Computed values

1. tetragonal InCo4Sc5 in P4/mmm: DFT-r2SCAN interband part of Im ε(ω) at a photon energy of 3 eV 17, interband part of Im ε(ω) at a photon energy of 5 eV 9.4
2. monoclinic CH3NH3SnCl3 in Pm: r2SCAN+rVV10 n(N 2p) per atom summed over filled states 3.7, occupied N 2p band center relative to the valence band maximum -9.23 eV, n(H 1s) per atom summed over filled states 0.5, occupied H 1s band center relative to the valence band maximum -7.21 eV, n(Sn 5s) per atom summed over filled states 1.9, occupied Sn 5s band center relative to the valence band maximum -5.12 eV
3. trigonal Sn2Zr3HfC2 in P3m1: DFT-r2SCAN stiffness coefficient c11 245 GPa, stiffness coefficient c12 67.4 GPa, stiffness coefficient c13 94.7 GPa, stiffness coefficient c33 253 GPa, stiffness coefficient c44 96.6 GPa, stiffness coefficient c14 0.6 GPa
4. cubic Au4LaSb in F-43m: DFT-r2SCAN orbital-resolved DOS at E_F for La 5d (eV⁻¹ per La atom) 0.26, orbital-resolved DOS at E_F for La 4f (eV⁻¹ per La atom) 0.035, orbital-resolved DOS at E_F for Au 5d (eV⁻¹ per Au atom) 0.024, orbital-resolved DOS at E_F for Sb 5s (eV⁻¹ per Sb atom) 0.013, orbital-resolved DOS at E_F for Sb 5p (eV⁻¹ per Sb atom) 0.26
5. Gd4TiO4Se4 in C2/m: DFT-r2SCAN compression modulus 78 GPa
6. monoclinic SnCuYTe3 in P21/m: r2SCAN+rVV10 E_f -0.75 eV/atom
7. monoclinic TlK2CsCl4 in P2/m: r2SCAN+rVV10 shifted to the HSE06 gap long-wavelength index of refraction 1.69, electronic dielectric constant 2.86, index of refraction n for 589 nm light 1.72, optical anisotropy Δn in the long-wavelength limit 0.013, birefringence at 589 nm 0.015, V_d 32
8. cubic SnCa2 in Fm-3m: DFT-r2SCAN m*_DOS (electrons) 0.93 m_e, effective density of states at the conduction band edge at room temperature 2.2e+19 cm⁻³, energy separation between the two lowest conduction bands 1.06 eV, effective mass of holes 3.0 m_e, hole density-of-states effective mass 23 m_e, N_v at room temperature 2.8e+21 cm⁻³